compound  space group  case  method  remark  result
MoMnO₃F₂  #63  -  PBE+U  -  volume 13.8 Å³/atom
lithium orthozirconate  #63  -  PBEsol+U  -  computed band gap 4.38 eV
Zr₂HfC₃  #139  -  PBEsol  -  density of states within about 0.2 eV of the Fermi level 0.146 states/eV per atom
W2SeTe3  P3m1  -4.5% uniaxial strain along [1-100]  rev-vdW-DF2  -  lattice constant a 3.368 Å; lattice constant c 13.97 Å; density 9.771 g/cm³; mean distance to the nearest neighbour 2.647 Å; shortest distance from Te to its first shell of neighbours 2.699 Å; longest distance from Te to its first shell of neighbours 2.737 Å
LuLaCO  #160  uniaxial [0001] strain of +3%  PBEsol  -  lowest optical phonon at the zone centre (negative if imaginary) 74.71 cm⁻¹
RuTiSr₂O₆  #123  -  HSE06  -  largest spin moment on one atom 1.434 μB
CrMoO₆  #6  -  PBE  doubtful  hole mass (harmonic mean over directions) 2.203 m_e
SnCdTi₄C₂  #187  -  SevenNet-l3i5 (machine-learned potential)  -  volume 15.2 Å³/atom
Mg₂SiSe₆S  -  nanosheet, ε_biax = -0.75% in plane  PW91  doubtful: the cells may differ in a second way, such as a distortion that only some of them made, so their differences needn't come from the stated change  electron affinity 5.10 eV
Co₇Mo₃Nb₃  #160  uniaxial [0001] strain of +1%  LDA  -  mean transverse strain -0.253 %
aluminum chloride  #12  +1.5% equibiaxial strain in (001), other strain components zero  MACE-MPA-0+D3(BJ) (machine-learned potential)  -  energy relative to the unstrained cell 3.037 meV/atom; mean in-plane stress, positive in tension 1.387 GPa
PtZrSi  #216  (001) biaxial strain, ε = -0.5%  PBE  -  density 9.123 g/cm³; mean distance to the nearest neighbour 2.649 Å; shortest distance from Si to its first shell of neighbours 2.649 Å; longest distance from Si to its first shell of neighbours 2.649 Å; strain normal to the (001) plane 0.563 %